{"formula": "cubic Cd₃ZnS₄", "sg": "P4̄3m, #215", "xc": "DD-RSH-CAM with spin-orbit coupling", "calculated energy gap [eV]": 2.9}
{"formula": "hexagonal Sr₃Ir(CN)₃", "sg": "P6₃/m, #176", "xc": "HSE06", "calculated energy gap [eV]": 1.6}
{"formula": "RbBa2Ta3O10", "sg": "P4/mmm", "xc": "HSE06", "calculated energy gap [eV]": 3.5}
{"formula": "beta-LiErO₂", "xc": "HSE06", "remark": "4f levels left out", "calculated energy gap [eV]": 5.8}